crystal & space group & case & functional & remark & result \\
\hline
Cs$_2$AuCdO(010) slab & P2$_1$/m, No. 11 & 7.3 Å thick layer & r2SCAN+D3(BJ) & - & N(E) within ~0.2 eV of E$_F$ 0.352 states/eV per atom \\
ordered ScAs$_{0.25}$Sb$_{0.75}$ & Cmmm, No. 65 & tin atom occupying an antimony lattice site ($\mathrm{Sn_{Sb}}$) (site 2 of 2), sublattice concentration 1/12 & DFT (LDA) & doubtful: it includes the strain energy of another functional's geometry & substitution energy E$_{sub}$ 1.2 eV \\